Computed values

GGA-PBE gives monoclinic CrAlF$_5$ [C2/c, No. 15] a calculated energy gap of 1.44 eV.

GGA-PBE predicts that orthorhombic CrAgP$_2$Se$_6$ [Fdd2, No. 43] has a cell volume per atom of 23.8 Å3/atom.

DFT (r2SCAN) predicts that cubic FeKCs$_2$F$_6$ [Fm$\bar{3}$m, No. 225] (start: r²SCAN) has a r²SCAN bandgap before the G₀W₀ correction of 2.85 eV.

r²SCAN gives KLa2FeO4 [P-3m1] a cell volume per atom of 18.4 Å3/atom.

r²SCAN predicts that antiperovskite Sm3AlC has a ΔH$_f$ of -0.38 eV/atom.

r2SCAN+U gives hexagonal FeB$_3$O$_6$ [P6$_3$/mmc, No. 194] a density of 2.42 g/cm^3 and an energy relative to competing phases of 81 meV per atom.

HSE predicts that orthorhombic ZrCdRbF$_7$ [Cmcm, No. 63] has a calculated energy gap of 7.54 eV.

r2SCAN+rVV10 predicts that Gd2AsI2 [P-3m1] (remark: the magnetic order is undecided) has a total magnetic moment per atom of 0.00 μ_B/atom.